Simulation summary

HSE06 predicts that Fe₂VO₅ [C2/c] has a largest atomic moment of 4.00 μB, a magnetisation of 0.00 T and a lead of parallel spins over the best other order of -67 meV per magnetic atom. r²SCAN gives PaPtSi [P63/mmc] a largest atomic moment of 0.29 μB, a magnetisation of 0.08 T, a size of the spin polarisation at Fermi level of 29 % and a lead of parallel spins over the best other order of 3.3 meV per magnetic atom. r²SCAN gives CaMnSb₂ [P4/nmm] a largest atomic moment of 4.11 μB, a magnetisation of 0.00 T, a size of the spin polarisation at Fermi level of 0.0 % and a lead of parallel spins over the best other order of -314 meV per magnetic atom. r²SCAN predicts that Cu2FeCrS4 [I-4] has a largest atomic moment of 3.36 μB, a magnetisation of 0.16 T, a size of the spin polarisation at Fermi level of 100 % and a lead of parallel spins over the best other order of -134 meV per magnetic atom. PBE+U gives Mg2NiFeO4 [Cc] a largest atomic moment of 3.39 μB, a magnetisation of 0.30 T and a lead of parallel spins over the best other order of -42 meV per magnetic atom. r²SCAN predicts that double perovskite NaLa₂IrO₆ has a largest atomic moment of 0.82 μB, a magnetisation of 0.00 T and a lead of parallel spins over the best other order of -2 meV per magnetic atom. HSE06+D3 gives Mg₃NiO₄ [Pm-3m] a largest atomic moment of 1.66 μB, a magnetisation of 0.00 T and a lead of parallel spins over the best other order of -148 meV per magnetic atom. r²SCAN gives K₂Fe₃Se₄ [Ibam] a largest atomic moment of 3.32 μB, a magnetisation of 0.00 T and a lead of parallel spins over the best other order of -119 meV per magnetic atom. Measurements on KFe1.5Se2 (alloy, 122 structure, rhombic Fe-vacancy order) find an ordered moment of 2.8 μB (for Fe, approximate; stripe order, phase in semiconducting K0.85Fe1.54Se2, neutron scattering). PBE predicts that Li₅GdBi₃ [R-3m] has a largest atomic moment of 6.94 μB, a magnetisation of 0.38 T, a size of the spin polarisation at Fermi level of 2 % and a lead of parallel spins over the best other order of 1 meV per magnetic atom. PBE gives CrHf(BO₃)₂ [P-1] a largest atomic moment of 3.13 μB, a magnetisation of 0.00 T and a lead of parallel spins over the best other order of -2 meV per magnetic atom. PBE predicts that NaMnCrF₆ [P-31c] has a largest atomic moment of 4.21 μB, a magnetisation of 0.82 T and a lead of parallel spins over the best other order of 2 meV per magnetic atom. When NaMnCrF6 (phase not stated) is measured, the saturation moment per atom is 0.67 μB (4.2 K). PBE predicts that NaCuMnS₂ [P2/m] has a largest atomic moment of 3.64 μB, a magnetisation of 0.00 T and a lead of parallel spins over the best other order of -335 meV per magnetic atom. r²SCAN+U predicts that KNiO₂ [I-42d] has a largest atomic moment of 1.81 μB, a magnetisation of 0.00 T and a lead of parallel spins over the best other order of -175 meV per magnetic atom. r²SCAN+U gives MnZrCl₆ [R-3] a largest atomic moment of 4.49 μB, a magnetisation of 0.00 T and a lead of parallel spins over the best other order of -1 meV per magnetic atom. r²SCAN gives AlZrF₆ [P-1] a largest atomic moment of 0.42 μB, a magnetisation of 0.11 T and a lead of parallel spins over the best other order of 0.0 meV per magnetic atom. r²SCAN gives Na₂CaCu₃O₆ [C2/m] a largest atomic moment of 0.27 μB, a magnetisation of 0.08 T, a size of the spin polarisation at Fermi level of 100 % and a lead of parallel spins over the best other order of 6 meV per magnetic atom. r²SCAN+U predicts that NaCoMoCl₆ [P312] has a largest atomic moment of 2.68 μB, a magnetisation of 0.00 T and a lead of parallel spins over the best other order of -5.5 meV per magnetic atom. PBE gives YFe₃Pt₂ [P6/mmm] a largest atomic moment of 2.65 μB, a magnetisation of 0.00 T, a size of the spin polarisation at Fermi level of 0.0 % and a lead of parallel spins over the best other order of -12.3 meV per magnetic atom. r²SCAN gives BaGdCuO₂(BO₃) [P4bm] a largest atomic moment of 6.90 μB, a magnetisation of 0.00 T and a lead of parallel spins over the best other order of -39 meV per magnetic atom. r²SCAN predicts that Na₂FeNS [I2₁2₁2₁] has a largest atomic moment of 3.06 μB, a magnetisation of 0.00 T and a lead of parallel spins over the best other order of -656 meV per magnetic atom. r²SCAN predicts that MgMn₆In₂Ga₂Sn₂ [P6/mmm] has a largest atomic moment of 3.70 μB, a magnetisation of 0.00 T, a size of the spin polarisation at Fermi level of 0.0 % and a lead of parallel spins over the best other order of -34.1 meV per magnetic atom. r²SCAN+U gives BeTiF₄ [I4₁/a] (remark: the magnetic order is undecided) a largest atomic moment of 1.52 μB, a magnetisation of 0.39 T and a lead of parallel spins over the best other order of 0.0 meV per magnetic atom. r²SCAN+U predicts that MnFe₂O₂F₄ [P4₂/mnm] has a largest atomic moment of 4.04 μB, a magnetisation of 0.00 T and a lead of parallel spins over the best other order of -150 meV per magnetic atom. r²SCAN predicts that KFe₄GaO₈ [P3] has a largest atomic moment of 3.90 μB, a magnetisation of 0.00 T and a lead of parallel spins over the best other order of -367 meV per magnetic atom.